[r2SCAN+U] Lu7BiMo4O24 (P2): formation enthalpy = -3.0 eV per atom
[r2SCAN+U] SrMnO3 (Pm-3m): formation enthalpy = -2.5 eV per atom
[r2SCAN+U] Na3AgCu4O8 (C2/m): formation enthalpy = -1.0 eV per atom
[r²SCAN] OZn2Zr4 (C2/m): formation enthalpy = -1.0 eV per atom
[r²SCAN] KO6SbTi2 (Pma2): formation enthalpy = -2.6 eV per atom
[r²SCAN] TaW5 (Cmmm): formation enthalpy = -0.1 eV per atom
[HSEsol] Na2PdC4 (C2/m): formation enthalpy = 0.4 eV per atom
[r²SCAN] RhSnZr (P-62c): formation enthalpy = -0.8 eV per atom